HSE06 (partly with r2SCAN force constants) + T-matrix and Boltzmann transport gives a Na dopant on a C site (Na_C) in 3C-silicon carbide [F-43m] (charge +2, 1 unpaired electron, Na relaxed off the site, no free-carrier scattering, 1e20 defects/cm³) (remark: the same calculation in r2SCAN missed its lab check on dopants that give free carriers; the defect's scattering is probably a little low; leaves out scattering by the defect's spin or reorientation; from a small supercell, whose images affect the defect strongly; rough, as an atom is too loosely held to be harmonic) a mean phonon-defect scattering rate (2 THz) of 1.1 ns⁻¹, a mean phonon-defect scattering rate (3 THz) of 180 ns⁻¹, a mean phonon-defect scattering rate (4 THz) of 19 ns⁻¹, a mean phonon-defect scattering rate (6 THz) of 150 ns⁻¹, a mean phonon-defect scattering rate (8 THz) of 160 ns⁻¹ and a mean phonon-defect scattering rate (12 THz) of 140 ns⁻¹.